Computed values

Q: What does PBEsol give for a neutral potassium interstitial (K_i) in rhombohedral CsK2Cu3Sb2 in R-3m (32-atom cell, μ_i = μ_i(pure element)) (remark: doubtful)?
A: The formation energy is 0.49 eV.

Task: estimate the rev-vdW-DF2 result for a neutral indium antisite on the silver site (In_Ag) in trigonal La2AgIn3 in P3m1 (36-atom cell, μ_i = μ_i(pure element)) (remark: doubtful: it includes the strain energy of another functional's geometry).
Answer: formation energy -0.12 eV

Task: estimate the r2SCAN result for a neutral N vacancy (site 1 of 4) in Y6ScAlN8 in R-3m (48-atom cell, from the pure elements).
Answer: formation energy 3.72 eV

Q: What does SOGGA give for the neutral oxygen vacancy (V_O) (next to 2 Pt and 1 Sn) in monoclinic SnPtO4 in P2/m (24-atom cell, μ_i = μ_i(pure element)) (remark: doubtful: it includes the strain energy of another functional's geometry)?
A: The formation energy is 2.98 eV.

Q: What does HSE06 give for a neutral zinc antisite on the magnesium site (Zn_Mg) (next to 8 Mg and 4 Zn) in monoclinic ordered Mg2.5Zn0.5In in C2/m (32-atom cell, μ_i = μ_i(pure element)) (remark: doubtful: it includes the strain energy of another functional's geometry)?
A: The formation energy is -0.13 eV.

Q: What does BEEF-vdW give for the neutral platinum vacancy (V_Pt) (12-fold site) in tetragonal Pt5SnSb in P4/mmm (28-atom cell, μ_i = μ_i(pure element)) (remark: doubtful: it includes the strain energy of another functional's geometry)?
A: The formation energy is -0.14 eV.

Task: estimate the PET-OMAD-S (machine-learned potential) result for a neutral copper interstitial (Cu_i) in trigonal Y3NiCu2Al3 in P31m (27-atom cell, μ_i = μ_i(pure element)).
Answer: formation energy 1.41 eV

Q: What does PBEsol give for the neutral lanthanum vacancy (V_La) (14-fold site) in monoclinic La3GeN in C2/m (30-atom cell, μ_i = μ_i(pure element))?
A: The formation energy is 1.35 eV.

Task: estimate the r2SCAN+SOC result for the neutral antimony vacancy (V_Sb) (site 5 of 8) in monoclinic ordered In0.5Ga0.25Al0.25Sb in Pm (32-atom cell, μ_i = μ_i(pure element)) (remark: doubtful: it includes the strain energy of another functional's geometry).
Answer: formation energy 2.32 eV

Task: estimate the r2SCAN result for the neutral hafnium vacancy (V_Hf) in rhombohedral Ti2Al2Hf2C5 in R-3m (33-atom cell, μ_i = μ_i(pure element)).
Answer: formation energy 6.61 eV

Task: estimate the r2SCAN+SOC result for the neutral aluminum vacancy (V_Al) in cubic LaYGaAl in F-43m (32-atom cell, μ_i = μ_i(pure element)) (remark: doubtful: it includes the strain energy of another functional's geometry).
Answer: formation energy 1.01 eV

Task: estimate the r2SCAN+rVV10+SOC result for a neutral molybdenum antisite on the vanadium site (Mo_V) in trigonal V2Mo7 in P-3m1 (in the molybdenum-rich limit, using a cell of 36 atoms) (remark: doubtful: it includes the strain energy of another functional's geometry).
Answer: formation energy -0.11 eV